According to HSE06 on r2SCAN geometries, an In atom (bonded to 5 O; 2.56 Å from the defect) at an O vacancy holding one H (charge +1; as H on metal; the missing O was bonded to 4 In; nearest metals In at 2.0 Å, In at 2.4 Å, In at 2.5 Å, In at 2.6 Å and In at 3.2 Å) in amorphous indium-gallium oxide (3:1 In:Ga) (remark: such values missed their lab check, which had only other elements; a learned potential made the glass) has a ¹¹⁵In quadrupolar coupling constant C_Q of -237 MHz.